Calculations on tetragonal LaZnAl6 (#123) with r²SCAN yield a shear modulus of 42.2 GPa, a Young's modulus of 106 GPa, a Poisson ratio of 0.26, a density of 3.79 g/cm³, a hydrostatic bulk modulus of 71.6 GPa and a universal anisotropy index of 0.26. With r²SCAN, we obtain for Sr2Mg4AgAu3 (P-4m2) a resistivity times mean free path along worst axis of 24.4 ×10⁻¹⁶ Ω m². Calculations on SrMn3O(PO4)3 (P21/m) with r²SCAN+U yield an elastic constant (C11) of 79.3 GPa, an elastic constant (C12) of 64.4 GPa, an elastic constant (C13) of 46.5 GPa, an elastic constant (C22) of 266 GPa, an elastic constant (C23) of 64.9 GPa and an elastic constant (C33) of 199 GPa. With r²SCAN, we obtain for orthorhombic CaMnAl4 (#51) a states at the Fermi level of 0.39 per eV per atom. Calculations on Sr3LaBi3 (P213) with r²SCAN+rVV10 yield a band centre from the valence band top (filled shells, Bi 6p) of -1.55 eV. With r²SCAN shifted to the HSE06 gap, we obtain for monoclinic RbYbP4O12 (#14) a refractive index at long wavelengths of 1.55, an electronic permittivity of 2.40, a refractive index at 589 nm of 1.56, a birefringence at long wavelengths of 0.011, a birefringence at 589 nm of 0.012 and a Abbe number of 110. With r²SCAN, we obtain for tetragonal HfNiPtZn (#119) a plasma frequency of 2.39 eV, a rms Fermi velocity of 3.35 ×10⁵ m/s, a resistivity times mean free path of 33.7 ×10⁻¹⁶ Ω m², a lowest plasma frequency of 1.67 eV, a highest plasma frequency of 2.68 eV and a resistivity times mean free path along best axis of 28.5 ×10⁻¹⁶ Ω m². Calculations on tetragonal Fr3Ca2Cl7 (#139) with r²SCAN+rVV10 yield a mean Bader charge (Fr) of 0.88 e, a mean Bader charge (Ca) of 1.59 e and a mean Bader charge (Cl) of -0.83 e. Calculations on orthorhombic CrFe4 (#69) with r²SCAN yield a field gradient Vzz (Cr) of -0.78 ×10²¹ V/m², a field gradient's asymmetry (Cr) of 0.63, a quadrupole coupling size (Cr) of 2.84 MHz and a highest NQR line (Cr) of 1.51 MHz. With r²SCAN+U+rVV10 shifted to the HSE06 gap, we obtain for monoclinic Sn2WF8 (#12) a theoretical onset above band gap of 1.14 eV, an onset of direct absorption at 10 per μm of 4.37 eV, a direct absorption at 589 nm of 0.18 per μm and an efficiency of an ideal solar cell 0.5 μm thick by direct absorption of 3.7 %. Calculations on CaPd6Ag6 (Immm) with r²SCAN yield a states at the Fermi level of 0.35 per eV per atom. With r²SCAN, we obtain for cubic ScRhCu4 (#216) a colour CIELAB (L*) of 81, a colour CIELAB (a*) of -7, a colour CIELAB (b*) of 0.00 and a colour CIELAB (C*) of 7. With r²SCAN + spin-orbit coupling, we obtain for FrK2I3 (P-3m1) a r2SCAN gap with the coupling of 3.98 eV. With HSE06, we obtain for orthorhombic Ni2Pt (#42) a theoretical band gap of 0.0 eV. With r²SCAN, we obtain for Ba2In4GaGe3 (P-4m2) an electrons per atom (filled shells, Ge 4p) of 3.0 and a band centre from the Fermi level (filled shells, Ge 4p) of -3.07 eV. Calculations on lanthanum ytterbium oxide perovskite with r²SCAN yield a hole mass (along b) of 1.5 m_e, a hole mass (along a) of 2.7 m_e and a hole mass (along c) of 3.9 m_e.